Calculated properties

| compound | symmetry | theory | result |
|---|---|---|---|
| monoclinic Hf<sub>3</sub>VMn<sub>8</sub> | Cm | r2SCAN | sizes of spin moments (with spin-orbit coupling, V) 2.14 μB; net spin moment (with spin-orbit coupling) 4.41 μB per formula unit |
| C20H22O6 | C2 | r2SCAN+rVV10 | hole mass (along b) 42 m_e |